DFT results

When the gas-phase reaction e + Co(CO)<sub>3</sub> → CO⁺ + Co(CO)<sub>2</sub> + 2e is calculated with ωB97M-V//ωB97X-D3(BJ) (remark: not checked against measurements; the double hybrid and the other functionals disagree), the thermodynamic threshold energy at 0 K is 15.35 eV.
We ran ωB97M-V//ωB97X-D3(BJ) on the gas-phase dissociative electron attachment e⁻ + n-Si4H10 → SiH3SiH2SiH2SiH2 + H⁻ (parent molecule: tetrasilane) (remark: not checked against measurements) and found that its thermodynamic threshold energy at 0 K is 3.01 eV.